First-principles data

Within GGA-PBEsol, KBaSb (P63/mmc, hexagonal) is found to have a shear modulus (Hill average) of 14.46 GPa, a Young's modulus (Hill average) of 36.36 GPa, an elastic constant C11 of 45.63 GPa, an elastic constant C12 of 24.78 GPa and an elastic constant C13 of 9.25 GPa.
Sc2AlN3 (I4/mmm, tetragonal) ((001) plane strained biaxially by +2%) was studied in HSE06 hybrid DFT, where its lattice constant a equals 3.173 Å, its lattice constant c equals 12.82 Å, its density equals 4.088 g/cm³, its mean distance to the nearest neighbour equals 2.056 Å, its shortest distance from Sc to its first shell of neighbours equals 2.082 Å and its longest distance from Sc to its first shell of neighbours equals 2.298 Å.
Within PET-MAD-S 1.6 (machine-learned potential), Y6WO12 (R-3, rhombohedral) ((11-20) plane strained biaxially by -1.5%) is found to have an energy relative to the unstrained cell of 4.885 meV/atom and a mean in-plane stress, positive in tension of -3.905 GPa.
ordered In0.2Ga0.8P (Imm2, orthorhombic) was studied in DFT-LDA, where its electron effective mass equals 0.08 electron masses.
Within SevenNet-0+D3(BJ) (machine-learned potential), Cs4H4TeSSe2 (Cm, monoclinic) is found to have a shear modulus (Hill average) of 4.59 GPa, a Young's modulus (Hill average) of 11.68 GPa, a highest zone-centre vibration of the computed cell of 2783 cm⁻¹, a Poisson's ratio (Hill average) of 0.273, a longitudinal speed of sound in a polycrystal of 2.000 km/s and a transverse speed of sound in a polycrystal of 1.118 km/s.
Within GGA-PBEsol, ordered MgSe0.75Te0.25 (Cm, monoclinic) is found to have a lowest optical phonon at the zone centre (negative if imaginary) of 44.52 cm⁻¹, a mean electronic relative permittivity of 5.030 and a long-wavelength refractive index (mean over directions) of 2.243.
Within WC, wurtzite magnesium telluride ((0001) plane strained biaxially by -1.5%) is found to have a computed smallest direct gap of 2.394 eV. In the lab, unstrained MgTe (β, wurtzite, P63mc) shows a band gap of 3.49 eV (direct).
LiAuH2 (R-3m, rhombohedral) (under uniaxial strain of -3% in the [11-20] direction, other dimensions fixed) was studied in GGA-PBEsol, where its computed band gap equals 0.00 eV.
Within DFT-LDA, Ca2SrO3 (P-3m1, trigonal) is found to have a lowest optical phonon at the zone centre (negative if imaginary) of 124.6 cm⁻¹.
Within GGA-PBEsol, SrNiSi (P4/nmm) (-1% biaxial strain in the (001) plane) is found to have a lowest optical phonon at the zone centre (negative if imaginary) of 87.65 cm⁻¹.
Ag3CoAl4 (P4/mmm, tetragonal) was studied in TM, where its volume equals 14.8 Å³ per atom.
Within r2SCAN meta-GGA, Nb3Mo3PtAl (Pmm2) is found to have a volume of 16.3 Å³ per atom.
Within DFT-LDA, InAl4As4Sb (Imm2, orthorhombic) is found to have a hole mass (harmonic mean over directions) of 0.176 m_e.
Within GGA-PBEsol, Li2SrSnTeSe3 (Cm, monoclinic) is found to have a bulk modulus of 31 GPa.
Within GGA-PBEsol, Sc3Ru2Ni (Cmmm, orthorhombic) is found to have a formation energy of -0.55 eV per atom.
Within PBEsol+D3(BJ), CsLi2As (R-3m, rhombohedral) is found to have a bulk modulus of 24 GPa.
Within PET-MAD-S 1.6 (machine-learned potential), SrCa3Ag6In2 (R3m, rhombohedral) is found to have a formation energy of -0.32 eV per atom.
Zn2Si (Immm) was studied in HISS, where its computed band gap equals 0.00 eV.
W2CuAl (Pmmm) was studied in GGA-PBEsol (remark: doubtful), where its mean Fermi velocity equals 4.356 10⁵ m/s.
ZnIr2Sn2 (P-3m1) was studied in r2SCAN meta-GGA, where its formation energy equals -0.23 eV per atom.
Within SevenNet-l3i5 (machine-learned potential), Ta2W2Mo (I4mm, tetragonal) is found to have a volume of 16.8 Å³ per atom.
Rb2VCl3F (Immm, orthorhombic) was studied in GGA-PBEsol (remark: not the ground state), where its elastic Debye temperature equals 227.7 K.
Lu6TeS12 (R-3, rhombohedral) (using the Sc6TeS12 cell parameters) was studied in PET-OMat-S (machine-learned potential), where its lowest optical phonon at the zone centre (negative if imaginary) equals 63.93 cm⁻¹.
Within GGA-PBEsol, CrAu3 (Pm-3m, cubic) is found to have a density of states within about 0.2 eV of the Fermi level of 0.481 states/eV per atom, a mean Fermi velocity of 4.772 10⁵ m/s, a spin polarisation near the Fermi level of 4.74 % and a largest spin moment on one atom of 3.699 μB.